Calculated properties

## diamond cubic Si in Fd-3m, Al on Si's site next to N on Si's site, charge -1, spin 1/2, about Cs symmetry, nucleus: Si with 4 Si at 2.35 to 2.36 Å, 3.75 Å from the atom with the most spin, mean of 2 alike
r²SCAN on HSE06 geometries results
Voronoi spin population of the atom: 0.035 electrons

## 4H-SiC in P63mc, B on Si's site next to interstitial O, 4H polytype, charge 0, spin 1/2, on the hexagonal site of Si, about C1 symmetry, nucleus: Si with 4 C at 1.87 to 1.89 Å, 4.52 Å from the atom with the most spin
r²SCAN on HSE06 geometries results
Voronoi spin population of the atom: 0.009 electrons

## monoclinic hafnium dioxide, Cu incorporated on the Hf sublattice, charge 0, spin 1/2, about C1 symmetry, nucleus: Hf with 7 O at 2.04 to 2.24 Å, 2.09 Å from the atom with the most spin
PBEsol on HSE06 geometries results
remark: a lower, rearranged state exists
Voronoi spin population of the atom: -0.006 electrons

## low quartz (silicon dioxide), Cu interstitial defect next to C incorporated on the O sublattice, charge 0, spin 1/2, about C1 symmetry, nucleus: Si with 3 O at 1.63 to 1.65 Å and 1 C at 1.76 Å, 1.76 Å from the atom with the most spin, mean of 2 alike
DD-PBE0 on HSE06 geometries results
Voronoi spin population of the atom: 0.026 electrons